TlSnSe3 (space group P-1)
functional: Boltzmann equation in r2SCAN+rVV10
average frequency-normalised phonon linewidth at 300 K (Boltzmann transport, r2SCAN): 27.90 %

orthorhombic CaHfO3 (space group Pnma)
functional: the Bethe-Salpeter equation for an X-ray absorption spectrum (on r2SCAN's bands)
remark: at one of O's 2 sites
BSE absorption cross-section at the first O K-edge peak: 2.45 Mb

CsW<sub>2</sub>O<sub>6</sub>(1 1 1) (space group Fd-3m, #227)
functional: DFT (r2SCAN)
E<sub>surf</sub>: 0.71 J/m²

Ba3La4O9 (space group R3)
functional: DFT (r2SCAN)
ε(0): 29.1

SrAl<sub>3</sub>Si (space group I4mm, #107)
functional: DFT (r2SCAN)
ρ: 3.08 g/cc
energy above the convex hull of competing phases: 51 meV atom⁻¹
cohesion energy: 3.71 eV per atom
electronic DOS g(E<sub>F</sub>): 0.33 per eV per atom

magnesium thiogallate (space group I-4, #82)
functional: hybrid DFT (HSE06)
calculated band gap E<sub>g</sub>: 3.97 eV

Hf2CuAl3 (space group R-3m), (10-11) surface
functional: r2SCAN+rVV10
E<sub>surf</sub>: 2.12 J/m²

SrCaLaBiO<sub>6</sub> (space group Pc, #7)
functional: r2SCAN+rVV10
shear modulus of elasticity: 58 GPa
modulus of elasticity: 150 GPa

CaO<sub>3</sub> (space group Aea2, #41), temperature: 300
functional: Boltzmann equation in PET-MAD, on a structure that the potential relaxed and DFT didn't
avg. phonon linewidth/frequency (300 K, BTE, ML potential): 12.84 %

LiV2O5 (space group Pmn21)
functional: r2SCAN+DMFT at 600 K with no U on the anions, paramagnetic, at long wavelengths
n(ω→0) from DMFT: 2.48

BaCdBi<sub>2</sub> (space group I4/mmm, #139)
functional: DFT (r2SCAN)
formation energy per atom: -0.66 eV per atom

LaThN<sub>2</sub> (space group R-3m, #166)
functional: optB86b-vdW
formation energy per atom: -1.68 eV per atom